formula	symmetry	case	method	remark	result
Cr	Pm-3n	Nb substituting for Cr (14-fold site), 1 in 32	r2SCAN meta-GGA	-	density of states within about 0.4 eV of the Fermi energy 0.712 states/eV per atom
tetragonal TaNb₃Zn₄	I4mm, tetragonal	-	HSE06 hybrid DFT	-	density of states within about 0.4 eV of the Fermi energy 0.653 states/eV per atom; highest Gamma-point phonon wavenumber of the calculated cell 230.4 1/cm; E_mix (ref. TaZn and NbZn, both P4/nmm) -0.877 meV atom⁻¹
orthorhombic Ta₅Nb₆Pd	Immm, orthorhombic	neutral missing Nb atom (next to 1 Pd and 7 Ta), supercell size: 24 atoms	vdW-DF-cx	-	density of states within about 0.4 eV of the Fermi energy 1.111 states/eV per atom
YPd2Al3	P6/mmm	Cd substituting for Al, 1 in 18	DFT (PBEsol)	-	density of states within about 0.4 eV of the Fermi energy 0.434 states/eV per atom
tetragonal Sc₂Pd₂Sn	P4/mbm, tetragonal	substitutional Pb impurity at the Sn site, 1/6 substitution	HSE06 hybrid DFT	-	density of states within about 0.4 eV of the Fermi energy 0.440 states/eV per atom
orthorhombic TiNbO₄	Pmma, orthorhombic	neutral missing Nb atom, supercell size: 24 atoms	TASK	-	density of states within about 0.4 eV of the Fermi energy 0.116 states/eV per atom; electron spin polarization in an energy window around E_F -99.50 %; net spin magnetic moment per cell 1 Bohr magnetons; maximum local spin moment 0.400 Bohr magnetons
orthorhombic SrTcO₃	Imma, orthorhombic	-	HSE12s	doubtful: the cells may be in different spin or electronic states, so their differences needn't come from the stated change	density of states within about 0.4 eV of the Fermi energy 0.355 states/eV per atom
Mn2B	I4/mcm	Fe substituting for Mn, 1 in 16	HISS	-	density of states within about 0.4 eV of the Fermi energy 0.300 states/eV per atom; electron spin polarization in an energy window around E_F -1.39 %; net spin magnetic moment per cell 43.98 Bohr magnetons; maximum local spin moment 3.065 Bohr magnetons
hexagonal Mg₇Ga₄	P-6m2, hexagonal	-	r²SCAN+SOC	-	density of states within about 0.4 eV of the Fermi energy 0.279 states/eV per atom
monoclinic SrPt₃P	C2/m, monoclinic	-	HSE06 hybrid DFT	-	density of states within about 0.4 eV of the Fermi energy 0.321 states/eV per atom
tetragonal HfTiMnRh	P4mm, tetragonal	-	r2SCAN meta-GGA	-	density of states within about 0.4 eV of the Fermi energy 0.335 states/eV per atom
orthorhombic UAu₂Al₂	Cmme, orthorhombic	neutral antisite Al on the U sublattice, supercell size: 30 atoms	PBEsol+D4	not the ground state	density of states within about 0.4 eV of the Fermi energy 1.457 states/eV per atom; electron spin polarization in an energy window around E_F 64.56 %; net spin magnetic moment per cell 12.32 Bohr magnetons; maximum local spin moment 2.264 Bohr magnetons
HfRuCo2B	P2/m	Ag substituting for Ru, 1 in 6	r2SCAN meta-GGA	-	density of states within about 0.4 eV of the Fermi energy 0.415 states/eV per atom; electron spin polarization in an energy window around E_F -12.58 %; net spin magnetic moment per cell 4.155 Bohr magnetons; maximum local spin moment 0.697 Bohr magnetons
tetragonal NiAl₂O₄	I4₁/amd, tetragonal	substitutional Cr impurity at the Al site, 1/8 substitution	vdW-DF-C09	-	density of states within about 0.4 eV of the Fermi energy 0.536 states/eV per atom; electron spin polarization in an energy window around E_F -63.12 %; maximum local spin moment 2.732 Bohr magnetons
trigonal Zr₆C₂N	P-31m, trigonal	substitutional Hf impurity at the Zr site, 1/18 substitution	GAM	doubtful: the cells may differ in a second way, such as a distortion that only some of them made, so their differences needn't come from the stated change	density of states within about 0.4 eV of the Fermi energy 0.743 states/eV per atom
orthorhombic CoNi₃Ge₂Si₂	Amm2, orthorhombic	substitutional Ir impurity at the Co site, 1/4 substitution	DFT (PBEsol)	-	density of states within about 0.4 eV of the Fermi energy 0.256 states/eV per atom
tetragonal ScRuGa₅	P4/mmm, tetragonal	-	r²SCAN+SOC	-	density of states within about 0.4 eV of the Fermi energy 0.350 states/eV per atom
rhombohedral Hf₃Zr₄TiN₈	R-3m, rhombohedral	substitutional Cl impurity at the N site (next to 3 Hf and 3 Zr), 1/16 substitution	HSE06 hybrid DFT	-	density of states within about 0.4 eV of the Fermi energy 0.287 states/eV per atom
orthorhombic TaW₃Mo₄	Pmmm, orthorhombic	substitutional vanadium impurity at the W site (site 2 of 2), 1/12 substitution	r2SCAN meta-GGA	-	density of states within about 0.4 eV of the Fermi energy 0.447 states/eV per atom
trigonal V₁₀Si₆C	P-31m, trigonal	neutral missing vanadium atom (site 1 of 3), supercell size: 34 atoms	r2SCAN meta-GGA	-	density of states within about 0.4 eV of the Fermi energy 0.618 states/eV per atom
Nb5BGe3	P63/mcm	neutral Nb vacancy (17-fold site), 36-atom cell	DFT (PBEsol)	-	density of states within about 0.4 eV of the Fermi energy 0.463 states/eV per atom
La3In3Ga	P-1	-	DFT (PBEsol)	-	density of states within about 0.4 eV of the Fermi energy 0.902 states/eV per atom
trigonal Ca₃PdGa₃Ge₂	P31m, trigonal	-	optB88-vdW	-	density of states within about 0.4 eV of the Fermi energy 0.359 states/eV per atom
CaNiRuGe2	I-4m2	Cu substituting for Ru, 1 in 5	r2SCAN meta-GGA	-	density of states within about 0.4 eV of the Fermi energy 0.452 states/eV per atom
orthorhombic HfZr₂TiSi₈	Amm2, orthorhombic	substitutional W impurity at the Zr site, 1/8 substitution	r2SCAN meta-GGA	-	density of states within about 0.4 eV of the Fermi energy 0.302 states/eV per atom
triclinic CdSnGePAs	P1, triclinic	substitutional S impurity at the As site, 1/7 substitution	HISS	-	density of states within about 0.4 eV of the Fermi energy 0.097 states/eV per atom
tetragonal WMoSn	I4/mmm, tetragonal	-	r²SCAN+rVV10	-	density of states within about 0.4 eV of the Fermi energy 0.350 states/eV per atom
CrPd14Ag	P4/mmm	-	DFT (PBEsol)	-	density of states within about 0.4 eV of the Fermi energy 1.369 states/eV per atom; electron spin polarization in an energy window around E_F 19.68 %; maximum local spin moment 2.771 Bohr magnetons
hexagonal Sc₃Hf₃MnBi₂	P-62m, hexagonal	neutral missing Bi atom, supercell size: 27 atoms	r2SCAN meta-GGA	-	density of states within about 0.4 eV of the Fermi energy 0.773 states/eV per atom; electron spin polarization in an energy window around E_F 20.81 %; net spin magnetic moment per cell 7.525 Bohr magnetons; maximum local spin moment 2.379 Bohr magnetons
tetragonal NbMoO₄	I-4m2, tetragonal	neutral antisite Nb on the Mo sublattice, supercell size: 30 atoms	r²SCAN+rVV10	-	density of states within about 0.4 eV of the Fermi energy 0.189 states/eV per atom
hexagonal Nb₂W₅C₇	P-6m2, hexagonal	substitutional N impurity at the C site (site 2 of 4), dopant: N, 14.3%	HSE06 hybrid DFT	-	density of states within about 0.4 eV of the Fermi energy 0.225 states/eV per atom
rhombohedral Bi	R-3m, rhombohedral	substitutional Rh atom, 1/32 substitution	DFT (PBEsol)	doubtful	density of states within about 0.4 eV of the Fermi energy 0.385 states/eV per atom